crystal, space group, system, method, remark, result
amorphous In-Ga-Zn oxide (In:Ga:Zn = 2:1:2), -, "O atom (bonded to 2 In and 2 Zn; 3.87 Å from the defect) at an O vacancy (charge +2; the missing O was bonded to 2 In, 1 Ga and 1 Zn; nearest metals Zn at 2.0 Å, Ga at 2.5 Å, In at 2.6 Å, In at 2.7 Å and Ga at 2.8 Å)", HSE06 on r²SCAN geometries, such values missed their lab check; a learned potential made the glass, ¹⁷O NMR quadrupolar coupling parameter C_Q -3.00 MHz
wurtzite AlN, P63mc, "P on Al's site, net spin 1 μB at charge +1 and 0 μB at charge 0, in a metastable form at charge +1", HISS, one charge is never the lowest (negative U), mass-weighted atomic displacement between the relaxed +1 and 0 charge states 2.57 amu^½ Å; largest atomic displacement between the +1 and 0 charge states 0.52 Å
the gas-phase ligand exchange Rh(CH2CHCH2)3 + Al(N(CH3)2)3 → Rh(CH2CHCH2)2(N(CH3)2) + Al(CH2CHCH2)(N(CH3)2)2, -, -, ωB97M-V//ωB97X-D3(BJ), -, quantum tunnelling correction factor at 100 °C from the Eckart model for the highest transition state 1; quantum tunnelling correction factor at 200 °C from the Eckart model for the highest transition state 1; quantum tunnelling correction factor at 300 °C from the Eckart model for the highest transition state 1; quantum tunnelling correction factor at 400 °C from the Eckart model for the highest transition state 1
reactant complex of the gas-phase oxidative addition CuCp + H2O → CuHCp(OH), -, spin-zero state, ωB97M-V//ωB97X-D3(BJ), not checked against measurements, "H(298 K) − ΣH(free reactants, 298 K) -77.2 kJ/mol"
"gas-phase oxidative addition of GeH4 to the acetylacetonate complex Rh(C2H4)(acac), yielding RhH(C2H4)(GeH3)(acac)", -, acac: acetylacetonate, PBE0-D3(BJ)//ωB97X-D3(BJ), the same calculation in ωB97M-V missed its lab check on transition metals' reaction enthalpies; the bond is only partly broken in the product, Δ_rH(298 K) -147.3 kJ/mol
amorphous gallium zinc oxide with an atomic Ga:Zn ratio of 2:1, -, "96 O atoms, melt-quench model no. 3, without defects", LAK on r²SCAN geometries, such values missed their lab check; a learned potential made the glass, "overall mean magnitude of the ¹⁷O NMR quadrupolar coupling C_Q 4.39 MHz; mean abs(C_Q) of ¹⁷O (73 sites, O–metal CN = 3) 4.77 MHz; mean abs(C_Q) of ¹⁷O (21 sites, O–metal CN = 4) 2.94 MHz"
amorphous Ta2O5 with 4.7 OH per nm², -, "surface O atom (bonded to H and Ta, and to Al of the adsorbate; 2.3 Å below the adsorbate-free surface's top heavy atom) beside the adsorbed product of the step O-H* + O-AlMe2* → (O)2AlMe* + CH4 (earlier: AlMe3 monomer binds at O-H and loses Me as CH4), coverage 0.79 per nm²", HSE06 ΔSCF on r²SCAN+rVV10 geometries, "its lab check passed, but had no case like this; one small patch, and a learned potential made the glass; the surface is metastable, as it has a lower form; the product may have lower forms", "O 1s core ionization energy (relative to the vacuum level of the surface with no adsorbate, calibrated using one experimental peak) 537.16 eV; ΔBE(O 1s) vs. the substrate peak 1.84 eV"
"bare NiSi(010), in the setting Pnma, whose b is the shortest axis", -, "C atom (bonded to H and 2 C, and to Si of the surface) of intact adsorbed pyrrole, coverage 0.89 per nm²", PBEsol ΔSCF on r²SCAN+rVV10 geometries, "not checked against measurements; the thin slab distorts; the surface is metastable, as it has a lower form", "core-level C 1s binding-energy shift (relative to C bonded to H and 2 C in gaseous pyrrole, after adding the adsorbate-free surface's work function) -0.60 eV"
(101)-oriented alpha-cristobalite SiO2 with a silanol number of 4.9 OH/nm2 (all single silanols), -, "reaction Ge-O-H* + Zr(NMe2)4 → Ge-O-Zr(NMe2)3* + HNMe2 (next cycle's ligand exchange; following O-H* + GeCl4 → O-GeCl3* + HCl and then O-GeCl3* + H2O → O-GeCl2(OH)* + HCl and then O-GeCl2(OH)* + H2O → O-GeCl(OH)2* + HCl and then O-GeCl(OH)2* + H2O → O-Ge(OH)3* + HCl; the grafted Ge is bonded to one O of the surface), cell area 1.63 nm²", HSE06-D3(BJ)//r²SCAN+rVV10 with a ωB97M-V cluster correction, not checked against measurements, adsorption energy E_ads of the reactant (negative = exothermic) -1.55 eV; E_rxn (non-interacting reactants to non-interacting products) -1.46 eV; reaction energy from isolated reactants to adsorbed products (before desorption) -2.14 eV; desorption energy of the gas-phase product 0.68 eV
SiO2/Al0.25Ga0.75N stack with interfaces on the polar Al0.25Ga0.75N faces, -, O atom (bonded to 1 Si at 1.64 Å and 2 Ga at 1.95 to 2.10 Å; 2.1 Å from the defect's centre; 0.6 Å into the amorphous SiO2 from the interface at the metal face (0001) of Al0.25Ga0.75N) at a Ga dangling bond (backed by three N) (charge +1; 0.7 Å into the Al0.25Ga0.75N from the interface at the metal face (0001) of Al0.25Ga0.75N) in a stack, PBEsol ΔSCF on HSE06 geometries, atoms' shifts narrowly missed their lab check; one small model of the interface, "O 1s binding energy shift with respect to the same atom without the defect 1.38 eV; O 1s initial-state shift referenced to the same atom without the defect 1.77 eV; O 1s chemical shift due to final-state effects, relative to the same atom in the defect-free system -0.39 eV"
"ZrO2 + 6.25 at.% Ba + 6.25 at.% Mo (cation basis), orthorhombic Pbca, antipolar", -, "σ = 0, single SQS configuration, Zr28Ba2Mo2O64", r²SCAN+rVV10, -, volume/cation 34.45 Å3
dmap adsorbed on Al/Ni-terminated NiAl(110) precovered with 5.3 Al(CH3) per nm², -, "0.94 nm² cell, dmap: 1-dimethylamino-2-propoxide", rev-vdW-DF2, an adsorbed state may be short-lived, adsorbate net charge from Bader charge analysis -0.89 e; adsorption-induced work function shift Δφ -0.42 eV; highest harmonic wavenumber of the adsorbate 3037 cm-1